Simulation summary

When a phosphorus dopant on a sulfur site (PS) (site 3 of 3) in TaW2S5Se (Cm) (doped with 20% phosphorus) is calculated with rSCAN, the average DOS within approximately ±0.4 eV of the Fermi level is 0.505 states/eV per atom.
We ran r2SCAN+rVV10 on the neutral hydrogen interstitial (H_i) in Rh5GaS8 (F222) (28-atom host supercell) and found that its average DOS within approximately ±0.4 eV of the Fermi level is 0.383 states/eV per atom.